Simulation summary

At the DFT-HSE06 level, the (001) surface of FeCo5Ga6 (space group Immm) (6.0 Å film) shows a density of states within about 0.2 eV of the Fermi energy of 0.148 states/eV per atom and a maximum site-projected spin moment of 3.028 Bohr magnetons.
According to r2SCAN+D3(BJ)+SOC, Au5In intermetallic (space group P2/m, no. 10) has a density of states within about 0.2 eV of the Fermi energy of 0.299 states/eV per atom.
According to DFT-r2SCAN, a film, in (110) orientation, of La5CS4 (roughly 13 Å in thickness, corresponding to a {210} face of the cubic parent) has a density of states within about 0.2 eV of the Fermi energy of 0.437 states/eV per atom.
At the DFT (LDA) level, a sheet of Au2SbF8 (space group C2/m) (1 layer) shows a density of states within about 0.2 eV of the Fermi energy of 0.066 states/eV per atom.
According to HSEsol, the (100) surface of TaNbWMo3 (space group P21/m) (13.5 Å film) (remark: doubtful) has a density of states within about 0.2 eV of the Fermi energy of 0.504 states/eV per atom.
According to DFT-PBEsol, a film, in (10-10) orientation, of YZn2Ga intermetallic (approximately 7 Å thick, indexed in the unit cell of the ordered structure) (remark: doubtful) has a density of states within about 0.2 eV of the Fermi energy of 0.500 states/eV per atom.
According to DFT-r2SCAN, a film, in (10-11) orientation, of Ba4Au3 intermetallic (≈9 Å thick, Ba → Sr substitution at the outermost Ba sites) has a density of states within about 0.2 eV of the Fermi energy of 0.992 states/eV per atom.
At the DFT-HSE06 level, the (010) facet of Y5TiN6 (yttrium titanium nitride) (space group C2/m, no. 12) (film 10.1 angstroms in thickness) shows a density of states within about 0.2 eV of the Fermi energy of 0.223 states/eV per atom.